Computed values

DFT-PBEsol gives a (11-20)-oriented surface of ordered Sc0.5Ga0.5N (#166) (6.2 Å thin film) a surface energy γ of 2.1 J m-2. DFT (LDA) predicts that TiMoS4 (#187) (remark: doubtful: it includes the strain energy of another functional's geometry) has a heat of formation of -1.2 eV atom⁻¹. PBE+D3(BJ) predicts that a sheet of CuSnO2 (P4mm) (2 layers) has an energy of cleavage of 0.4 J m-2. DFT-PBEsol predicts that Te(Sb) (next to 1 Ga and 3 In) in ordered In0.5Ga0.5Sb (#8) (+2% equibiaxial strain in (11-20) ∥ cubic {110}, replacing 1 in every 18) has an energy of substitution of -0.1 eV.